First-principles data

| crystal | space group | system | theory | remark | result |
|---|---|---|---|---|---|
| interstitial H near the SiO2/Si(110) interface | - | 1.5 Å into the Si from interface 1, bonded to 2 Si at charge +1, bonded to 1 Si at charge -1, Fermi level at the VBM of Si, against H2 molecules | r2SCAN meta-GGA | one site in one model; not checked against measurements | formation energy of the +1 charge state 0.56 eV; formation energy of the 0 charge state 1.54 eV |
| pristine α-Al2O3(0001) | - | C atom (bonded to 2 H, O and C) of intact adsorbed EtOH, surface coverage 0.73 nm⁻² | HSE06 ΔSCF on r²SCAN+rVV10 geometries | - | binding energy Eb of the carbon 1s level with respect to the vacuum level of the surface without adsorbates (calibrated to one measured line) 292.66 eV |
| methylated amorphous SiO2 with 2.8 Si-CH3/nm² and 1.4 OH/nm² (model of SiOCH) | - | reaction O-H* + Ru(tmm)(CO)3 → O-Ru(CO)3(tmm·H)* (Ru(tmm)(CO)3 = tricarbonyl(trimethylenemethane)ruthenium) at a full inhibitor layer of butyl(dimethylamino)dimethylsilane (bound by SiMe2(nBu)(NMe2) + H* → SiC6H15* + C2H7N; 0.7 per nm²), A = 1.45 nm² per cell | r²SCAN+rVV10 | not checked against measurements; one patch of a glass that a learned potential made; the slab may have a lower form | ΔEr for forming the adsorbed products from the non-interacting reactants 0.05 eV |
| (MeCp)Ir(CHD)–purge–N2O–purge sequence for thermal ALD of Ir on Ir(111) | - | doses: 10 Pa for 2 s then 100 Pa for 10 s, with 5 s purges, chd: 1,3-cyclohexadiene | a mean-field microkinetic model on r²SCAN+rVV10//rev-vdW-DF2 (worse than guessing on published processes) | this model missed its lab check; the model has no sink for the precursor's carbon, so any that stays limits growth; self-limited growth, with solid C favoured | net Ir loading per cycle at T = 300 °C 1.0 atoms/nm² |
| RuTi | Pm-3m | Al diffusion by exchange with a vacancy, substitutional on the Ti site, paired with V_Ti | optB86b-vdW on r²SCAN geometries | not checked against measurements; an upper bound; activation energies built on it missed their lab check | activation energy for migration in three dimensions 2.64 eV; highest transition-state energy among the impurity hops, referenced to the ground-state impurity–vacancy complex 2.20 eV |
| β-Si3N4(0001) with NH2 and NH coverages of 6.0 and 6.0 nm⁻² | - | band of the C-H stretch of CH3 bonded to O (mixed with the antisymmetric C-H stretch of CH3 bonded to O; one mode per cell) at the reacting site after the step N-H* + Hf(OMe)4 → N-Hf(OMe)3* + MeOH, in-plane cell area of 1.5 nm² | GGA-PBEsol | not checked against measurements; the product may have lower forms | IR intensity per cell with the field normal to the surface 6.5 km/mol |
| 2×1 reconstruction of the Si0.5Ge0.5 (100) surface terminated with one hydrogen per dimerized atom | - | reaction Si-H* + Ge2H6 → Si-GeH2(GeH3)* + H2, 1.22 nm² slab cell, gas phase at 10 Pa | transition-state theory on HSE06-D3(BJ)//r²SCAN+rVV10 | r2SCAN+rVV10 missed its lab check on sticking probabilities; one random arrangement of the alloy; with estimated vibrations | log10 of the site-normalised net rate (s⁻¹) at 150 °C, parallel reactions not considered -18.6; log10 of the site-normalised net rate (s⁻¹) at 250 °C, parallel reactions not considered -14.9; log10 of the site-normalised net rate (s⁻¹) at 350 °C, parallel reactions not considered -12.4; log10 of the site-normalised net rate (s⁻¹) at 450 °C, parallel reactions not considered -10.5 |
| substitutional N at the O site in low-density amorphous InGaZnO4 (ρ = 5.53 g/cm³) | - | O site with d(O–Ga) = 1.87 Å and d(O–In) = 2.11, 2.24, 2.42 Å in the defect-free cell | HSE06 (relaxed in HSE06) | a learned potential made the glass; not checked against measurements, and a related check on crystals missed; the RPA puts such levels lower in energy; one site in one model; includes a lasting rearrangement of the glass | (1+/1-) defect level below the bottom of the conduction band 0.64 eV |
| gas-phase dissociative ionization e⁻ + Si(vinyl)Cl2 → SiCl2⁺ + C2H3 + 2 e⁻ | - | - | CCSD(T)//ωB97X-D3(BJ) | not checked against measurements | Eth (thermochemical, 0 K) 11.97 eV |
| Pt substituted at the W position in non-crystalline W2N | - | site-averaged | RPBE on r²SCAN geometries | not checked against measurements; a learned potential made the glass | E_f of the substitutional defect relative to bulk Pt and bulk W -0.50 eV |
| an isolated pair of neutral K and Se atoms | - | lowest electronic state found, relative to the separate atoms | scalar-relativistic r²SCAN | not checked against measurements | two-body interaction energy at 0.5 Å separation 1215.9 eV; two-body interaction energy at 0.6 Å separation 676.6 eV; two-body interaction energy at 0.7 Å separation 413.6 eV; two-body interaction energy at 0.8 Å separation 269.1 eV; two-body interaction energy at 0.9 Å separation 179.0 eV; two-body interaction energy at 1 Å separation 119.1 eV |
| glassy HfO2 | - | one Ne atom | r²SCAN+rVV10 | not checked against measurements; a learned potential made the glass; in some cells the gas only turns or shifts at the saddle, or a lower path may be missing | permeation energy barrier ΔE_perm (top of the easiest pathway through the glass, with the free gas as zero), median value for 5 cells 2.88 eV; E_perm incl. ZPE (top of easiest path through the glass vs. free gas, median of 5 cells) 2.93 eV |
| loss of O⁻ from gaseous CdO⁻ leaving a neutral Cd atom | - | - | ωB97M-V//ωB97X-D3(BJ) | not checked against measurements | dissociation energy (T = 0 K) 1.41 eV |
| ZrO2:Gd (Pca2₁, 6.25% cation-site substitution, 1.56% of O sites vacant for charge balance) | - | (111)-oriented film at -2% epitaxial strain, biaxial, one Zr30Gd2O63 special quasirandom structure, uniform switching through the t-phase | GGA-PBEsol | the same calculation in r2SCAN+rVV10 missed its lab check; the polar phase is strongly distorted; real films switch at far lower fields | intrinsic switching field from the maximum slope of the energy path, forward 8.4 MV/cm; homogeneous-switching coercive field from the path's steepest slope, backward 5.1 MV/cm |
| a shorted capacitor of wurtzite Al0.67Sc0.33N (0001) between Zr-ended ZrB2(0001) electrodes | - | 8 cation planes thick, ordered alloy with zigzag chains of the rarer cation, AlB2-type ZrB2 strained to fit the film, abrupt single-domain model, planes counted from the interface that the polarization points away from | r²SCAN+rVV10 | not checked against measurements | out-of-plane polar cation–anion displacement in cation layer 1 0.67 angstrom; out-of-plane polar cation–anion displacement in cation layer 2 0.56 angstrom; out-of-plane polar cation–anion displacement in cation layer 3 0.54 angstrom; out-of-plane polar cation–anion displacement in cation layer 4 0.55 angstrom; out-of-plane polar cation–anion displacement in cation layer 5 0.55 angstrom; out-of-plane polar cation–anion displacement in cation layer 6 0.56 angstrom |
| clean (110)-oriented RuAl surface | - | surface Ru atom (bonded to H, 6 Al and 4 Ru, and to 2 C of the adsorbate; 0.2 Å above the adsorbate-free surface's top heavy atom; one of 2 alike) beside reacted GaEt3 (split into C2H5Ga (on Al and Ru) and 2 × C2H5 (on Ru)), surface coverage 1.00 nm⁻² | PBEsol ΔSCF on r²SCAN+rVV10 geometries | its lab check passed, but had no case like this; other products may be lower | XPS chemical shift of Ru 3d5/2 from the substrate component 0.45 eV |